First-principles data

Crystal	Symmetry	Method	Result
Hf-Sc-Ru-Ga compound HfSc₅Ru₄Ga₂	I4/mmm, #139	r2SCAN+D3(BJ)	atomic volume 17 Å^3/atom
Zr4Rh4BiSb3	P-43m	B1WC	computed E_g 1.8 eV